Calculated properties

Ni₅As₂ (C2/c, monoclinic), neutral nickel vacancy (13-fold site), Ni-rich environment, 28 atoms per supercell by mBEEF (remark: doubtful: it includes the strain energy of another functional's geometry) → energy of formation 0.52 eV
Ag2H2OFI (P21), neutral Ag vacancy (7-fold site), 28-atom cell, from the pure elements by vdW-DF → energy of formation 1.23 eV
AlCuRhTi (F4̄3m, cubic), neutral titanium vacancy, 32-atom supercell, elemental reference states by r2SCAN+D3(BJ) → energy of formation 2.28 eV
Pd₂Sc₂Ge (C2/c, monoclinic), gold atom occupying a palladium lattice site, substituted fraction x = 1/12 by r²SCAN → a-axis lattice constant 9.183 Å, cell parameter along the b axis 5.823 Å, lattice constant c 7.076 Å, doped-site bond distance d_avg, averaged over the 11 nearest neighbours 2.882 Å, change in average atomic volume 0.500 %